First-principles data

Compound; Functional; Remark; Electron barrier from La0.5Y0.5Al0.5In0.5O3 into SrHfO3 [eV]
La0.5Y0.5Al0.5In0.5O3–SrHfO3 heterointerface, coherently strained to (001)-oriented NdScO3; a dielectric-dependent hybrid+SOC; this method failed a lab check: barrier for electrons; -0.001